DFT results

formula & symmetry & functional & compression modulus [GPa] \\
\hline
Cr2 Ge1 Mn1 N1 & I4/mcm & r2SCAN meta-GGA & 121 \\
Ca1 Ge2 Nb1 O7 & C2 & r2SCAN meta-GGA & 134 \\
Ga1 Mn3 & Fm-3m & r2SCAN meta-GGA & 93 \\
epsilon-Ag2V4O11 & C2/m & r2SCAN meta-GGA & 90 \\
O7 Se1 Te1 Zn2 & P21 & r2SCAN meta-GGA & 49 \\
C8H17B10NO & P21 & r2SCAN+rVV10 & 11 \\
S6 Si1 V3 & P63/mcm & r2SCAN meta-GGA & 69 \\
Ag1 Nb3 S6 & P63/mcm & r2SCAN meta-GGA & 62 \\
Ba2 La1 Nb1 O6 & Fm-3m & r2SCAN meta-GGA & 133 \\
Ag1 La2 Ni3 Si4 & P-4m2 & r2SCAN meta-GGA & 124 \\
Ga3 Ir4 La2 Mn1 & P-4m2 & r2SCAN meta-GGA & 140 \\
Fe1 Mg1 O4 Sc1 & Imma & r2SCAN+U & 173 \\